First-principles data

crystal & symmetry & case & functional & remark & result & observed \\
\hline
Mg2Cd2Te3Se & P-4m2 & - & DD-r2SCANH with spin-orbit coupling & - & DD-r²SCANH direct–fundamental gap difference Eg,dir − Eg 0.00 eV & - \\
perovskite YTiO₃ & - & (121)-oriented surface & r²SCAN & - & surface formation energy 1.36 J m-2 & - \\
Ta4MoFe & P-3m1 & - & r²SCAN & - & max. atomic moment 2.17 μB; volume magnetization μ0M 0.00 T; magnitude of the spin polarization at the Fermi level 0.00 %; FM stabilisation energy against the most favourable competing order -26 meV per magnetic atom & - \\
Nb6Zn7 & R-3m & - & r²SCAN & - & crystal density 8.40 g/cm³; energy relative to the most stable decomposition products -17 meV per atom; cohesive energy 3.97 eV/atom; total DOS at the Fermi energy 0.35 per eV per atom & - \\
Ge₂SiAs₃ & P-3m1, No. 164 & - & isotropic Eliashberg theory in PBEsol & - & Tc (isotropic Migdal–Eliashberg) 5.9 K & - \\
Ti₅AlSb₂ & I4/mcm, No. 140 & (101)-oriented surface & r²SCAN & - & electron work function 3.86 eV & - \\
Ho₂NiMnO₆ & P2₁/c, No. 14 & - & r2SCAN+U & 4f moments left out & net magnetic moment μ 0.50 μB per atom & - \\
beta-BeO & - & - & r²SCAN & - & crystal density 2.92 g/cm³; energy relative to the most stable decomposition products 15 meV per atom; cohesive energy 6.28 eV/atom & density 2.69 g/cm³ (rutile, high-temperature form, above about 2050 C); BeO (P63mc): cohesive energy 6.07 eV per atom \\